Fe ad-cluster of 6 atoms on Ti(0001), lowest heaped or upright form by PBEsol (remark: includes a change of the slab's own moment; the program warned about an electronic state; the slab's magnetism may be an artefact; its magnetic state differs between methods) → minimum intra-cluster Fe-Fe bond length 2.33 Å, closest contact with a surface Ti atom 2.25 Å, μ<sub>spin</sub>(cluster), Hirshfeld 11.9 Bohr magnetons, cluster adhesion energy referenced to the unrelaxed gas-phase cluster in its supported shape (positive means bound) 15.58 eV
fluorine adatom on zirconium (0001) by PBEsol (remark: the same calculation in r2SCAN+rVV10 missed its lab check on barriers) → E<sub>d</sub> (hopping, easiest direction) 0.301 eV
amorphous In-Ga oxide (In:Ga = 3:1), O atom (neighbours Ga at 1.91 Å (which has 4 O), In at 2.21 Å (6 O), In at 2.21 Å (5 O), In at 2.25 Å (5 O)), defect-free, quenched sample 8 by LAK ΔSCF on r2SCAN geometries (remark: not checked against measurements; a learned potential made the glass) → oxygen 1s core-level binding energy minus its mean value in the film without defects 0.59 eV
α-aluminum oxide, fluorine–magnesium defect pair (F<sub>O</sub>–Mg<sub>Al</sub>), charge -1, spin 1/2, about C1 symmetry, nucleus: O with 4 Al at 1.82 to 2.04 Å, 2.04 Å from the atom with the most spin by HSE06 (remark: this charge is never the stable one) → ¹⁷O principal hyperfine coupling constant (smallest in magnitude) -155 MHz, ¹⁷O A-tensor eigenvalue of intermediate magnitude -155 MHz, largest-magnitude principal value of the ¹⁷O hyperfine tensor -184 MHz, core spin-polarisation contribution to A<sub>iso</sub>(¹⁷O) 5.01 MHz
adsorbed Sb monomer on Si(100)-(2×1) with one H at each end of every surface dimer, unreacted with the surface by PBEsol (remark: the same calculation in r2SCAN+rVV10 missed its lab check; rests on an intact structure that is metastable against reacting with the surface) → energy required to remove the adatom from the surface to vacuum as a free atom 0.86 eV
diffusion of the pair of substitutional P and a vacancy on Al sites along the coincidence interface of Al3Sc(111) with Ti-terminated TiN(111), matched at 1:4 surface cells, rotated by 0°, TiN strained by -3.4% and -3.4% by RPBE (remark: the same calculation in r2SCAN missed its lab check; an idealized interface) → defect formation energy at the boundary minus that of the same defect in bulk Al<sub>3</sub>Sc -0.51 eV
gallium nitride, manganese–vacancy defect pair (Mn<sub>Ga</sub>–V<sub>N</sub>), net spin 5 μB at charge 0 and 4 μB at charge -1 by HSE06 → total mass-weighted distortion ΔQ (0/-1) 2.81 amu^½ Å, largest atomic displacement between the 0 and -1 charge states 0.21 Å
W(CH<sub>3</sub>)<sub>6</sub>* → W(CH<sub>3</sub>)<sub>5</sub>* + CH<sub>3</sub>* on silicon-terminated tetragonal WSi<sub>2</sub>(112) with 7.2 preadsorbed H/nm², 1.24 nm² cell by r2SCAN+rVV10//rev-vdW-DF2 (remark: the same calculation in rev-vdW-DF2 missed its lab check on clean surfaces' barriers) → E<sub>TS</sub> − E<sub>IS</sub>, with the adsorbed reactant as initial state 0.81 eV, transition-state energy relative to that on the clean surface, both referenced to the gas phase 0.68 eV
amorphous oxide with a metal composition of In:Ga:Zn = 2:1:2, O atom (bonded to 2 Ga and 2 Zn; 3.08 Å from the defect) at an O vacancy (charge +2; the missing O was bonded to 2 In and 1 Zn; nearest metals In at 2.2 Å, In at 2.3 Å, Zn at 2.5 Å, Zn at 2.9 Å and Ga at 3.5 Å) by HSE06 on r2SCAN geometries (remark: such values missed their lab check; a learned potential made the glass) → ¹⁷O QCC (C_Q) -3.30 MHz
BN [P63/mmc], layered hexagonal structure, in tension along [2-1-10], other stresses relaxed by r2SCAN+rVV10 → d(B–N) of the most stretched bond at tensile strain ε = 0% 1.443 Å, d(B–N) of the most stretched bond at tensile strain ε = 1% 1.451 Å, d(B–N) of the most stretched bond at tensile strain ε = 2.5% 1.464 Å, d(B–N) of the most stretched bond at tensile strain ε = 5% 1.487 Å, d(B–N) of the most stretched bond at tensile strain ε = 7.5% 1.511 Å, d(B–N) of the most stretched bond at tensile strain ε = 10% 1.537 Å
the reaction RuF5* → RuF4* + F* on Ru(0001) precovered with 9.8 O per nm², 1.02 nm² cell by rev-vdW-DF2 (remark: this method missed its lab check on clean surfaces' barriers; it binds differently on the clean surface) → transition-state energy relative to that on the clean surface, both referenced to the gas phase 2.89 eV
amorphous oxide with a metal composition of In:Ga:Zn = 3:1:2, Zn atom (neighbours O at 1.91, 2.01 and 2.05 Å; H at 1.67 Å; nearest metal Zn at 2.66 Å; 1.67 Å from the defect) at an O vacancy with one H 4.0 Å away (charge -1; as H on metal; the missing O was bonded to 2 In and 2 Zn; the metals nearest to the vacant site are In at 1.3 Å, In at 1.7 Å, In at 2.8 Å, Zn at 3.8 Å and Ga at 3.8 Å) by r2SCAN ΔSCF (remark: not checked against measurements; a learned potential made the glass; metals trap two of the electrons, and in HSE06 such forms are almost never as stable as charge +1; without the cell's charged background, about 0.2 eV higher per unit of positive charge) → zinc 2p core-level binding energy minus its mean value in the film without defects 0.14 eV